With r²SCAN+rVV10, we obtain for Na3(BH4)2 (R-3m) (remark: the crystal is unstable) a decomposition energy per H2 released of 0.66 eV per molecule. Calculations on Na2MgH4 (No. 139) with r²SCAN+rVV10 (remark: the crystal is unstable) yield a decomposition energy per H2 released of 0.84 eV per molecule. Calculations on LiFeAlH6 (P63) with r2SCAN yield a decomposition energy per H2 released of 0.24 eV per molecule and a weight fraction released as H2 in the first step of 4.73 %. With r²SCAN+rVV10, we obtain for Li2MgH4 (No. 91) (remark: the crystal is unstable) a decomposition energy per H2 released of 0.74 eV per molecule. Calculations on Mg2RuH6 (No. 225) with r2SCAN yield a decomposition energy per H2 released of 0.85 eV per molecule and a weight fraction released as H2 in the first step of 1.29 %. Calculations on K2MgH4 (No. 139) with r2SCAN yield a decomposition energy per H2 released of 1.23 eV per molecule and a weight fraction released as H2 in the first step of 3.78 %. With r2SCAN, we obtain for CsSrH3 (No. 221) (remark: the crystal is unstable) a decomposition energy per H2 released of 0.81 eV per molecule. With r2SCAN, we obtain for Zr2NbH6 (No. 139) a decomposition energy per H2 released of 0.48 eV per molecule and a weight fraction released as H2 in the first step of 0.36 %.